C4Cu2KRb (P4/mmm)
functional: r2SCAN
median optical transition energy: 4.365 eV

HfS3Se3Zr2 (R3)
functional: LDA
median optical transition energy: 2.307 eV

CuF3 (C2/m), applied [010]–[001] shear of +4.5%
functional: SOGGA11-X
remark: doubtful: the result may have an error that comes from the set-up or the analysis
median optical transition energy: 8.855 eV

BN (F-43m), applied [110]–[001] shear of +3.6%
functional: revTPSS
median optical transition energy: 12.37 eV
strain energy: 10.76 meV/atom
τ_shear: 16.14 GPa